First-principles data

compound & case & method & remark & ¹⁷O quadrupole coupling C_Q (eQV_zz/h) [MHz] \\
\hline
InGaZnO4 in the amorphous phase & O atom (bonded to 1 In, 1 Ga and 2 Zn; 3.43 Å from the defect) at interstitial H (charge +1; as a hydroxyl; nearest metals Ga at 2.6 Å, In at 2.6 Å, Zn at 2.6 Å, Zn at 2.9 Å and Ga at 3.2 Å) & HSE06 on r²SCAN geometries & such values missed their lab check; a learned potential made the glass; includes a lasting rearrangement of the glass & 3.37 \\